First-principles data

Task: estimate the SevenNet-0+D3(BJ) (machine-learned potential) result for LiHg2TlTe4 [I-42m].
Answer: lowest zone-center optical phonon frequency (negative if imaginary) 12.68 1/cm